{"formula": "amorphous In-Zn oxide (In:Zn = 1:1)", "case": "In atom (bonded to 6 O at 2.14 to 2.44 Å), defect-free, quenched sample 2", "xc": "r2SCAN with semicore states", "remark": "such values missed their lab check, which had only other elements; a learned potential made the glass; the sign means little, as η is near 1", "C_Q(¹¹⁵In) [MHz]": -200}
{"formula": "amorphous In-Ga-Zn oxide (In:Ga:Zn = 2:1:2)", "case": "In atom (bonded to 6 O; 3.73 Å from the defect) at an O vacancy (charge +2; the missing O was bonded to 2 In and 2 Zn; nearest metals Zn at 1.8 Å, In at 2.3 Å, Zn at 2.9 Å, In at 2.9 Å and Zn at 3.2 Å)", "xc": "r2SCAN", "remark": "such values missed their lab check, which had only other elements; a learned potential made the glass", "C_Q(¹¹⁵In) [MHz]": 223, "quadrupolar asymmetry parameter ηQ": 0.45}
{"formula": "non-crystalline In2O3", "case": "In atom (bonded to 5 O; 3.85 Å from the defect) at an O vacancy holding two H (charge +2; as one H on metal and a hydroxyl; the missing O was bonded to 4 In; nearest metals In at 2.0 Å, In at 2.3 Å, In at 2.4 Å, In at 3.0 Å and In at 3.7 Å)", "xc": "HSE06 on r2SCAN geometries", "remark": "such values missed their lab check, which had only other elements; a learned potential made the glass", "C_Q(¹¹⁵In) [MHz]": -233}
{"formula": "amorphous In-Ga-Zn-O (In:Ga:Zn = 3:2:1)", "case": "In atom (with a share of the trapped electrons; neighbours O at 2.13, 2.20, 2.22, 2.28 and 2.59 Å; nearest metal In at 2.87 Å; 2.07 Å from the defect) at an O vacancy (charge 0; the missing O was bonded to 2 In and 2 Ga; nearest metals In at 2.1 Å, In at 2.1 Å, Ga at 2.1 Å, Ga at 2.4 Å and In at 3.5 Å)", "xc": "HSE06 on r2SCAN geometries", "remark": "such values missed their lab check, which had only other elements; a learned potential made the glass", "C_Q(¹¹⁵In) [MHz]": -249, "quadrupolar asymmetry parameter ηQ": 0.71}
{"formula": "amorphous InGaZnO4 of low density (5.53 g/cm³)", "case": "In atom (bonded to 6 O; to 5 O without the defect; 3.97 Å from the defect) at an O vacancy (charge 0; the missing O was bonded to 2 In and 2 Zn; nearest metals In at 1.6 Å, In at 1.9 Å, Zn at 2.4 Å, Zn at 3.1 Å and Ga at 3.6 Å)", "xc": "HSE06 on r2SCAN geometries", "remark": "such values missed their lab check, which had only other elements; a learned potential made the glass", "C_Q(¹¹⁵In) [MHz]": 300}
{"formula": "non-crystalline In-Ga oxide of metal composition In:Ga = 3:1", "case": "In atom (bonded to 5 O at 2.01 to 2.23 Å), defect-free, melt-quenched sample 4", "xc": "LAK on r2SCAN geometries", "remark": "such values missed their lab check, which had only other elements; a learned potential made the glass", "C_Q(¹¹⁵In) [MHz]": -286}
{"formula": "non-crystalline In-Zn oxide of metal composition In:Zn = 5:1", "case": "In atom (neighbours O at 2.07, 2.10, 2.11, 2.23 and 2.36 Å; nearest metal In at 3.10 Å; 1.95 Å from the defect) at an O vacancy (charge +2; the missing O was bonded to 2 In and 1 Zn; nearest metals In at 1.9 Å, Zn at 2.0 Å, In at 2.2 Å, In at 3.0 Å and In at 3.2 Å)", "xc": "LAK on r2SCAN geometries", "remark": "such values missed their lab check, which had only other elements; a learned potential made the glass; the structure isn't a minimum in HSE06; the sign means little, as η is near 1", "C_Q(¹¹⁵In) [MHz]": 277, "quadrupolar asymmetry parameter ηQ": 0.98}
{"formula": "amorphous In-Ga-Zn oxide (In:Ga:Zn = 2:1:1)", "case": "In atom (bonded to 4 O and 1 H; to 6 O without the defect; 1.82 Å from the defect) at an O vacancy holding one H (charge -1; as H on metal; the missing O was bonded to 3 In and 1 Zn; nearest metals Ga at 1.6 Å, In at 1.7 Å, In at 2.4 Å, Zn at 3.0 Å and In at 3.6 Å)", "xc": "HSE06 on r2SCAN geometries", "remark": "such values missed their lab check, which had only other elements; a learned potential made the glass; metals trap two of the electrons, and in HSE06 such forms are almost never as stable as charge +1", "C_Q(¹¹⁵In) [MHz]": -149}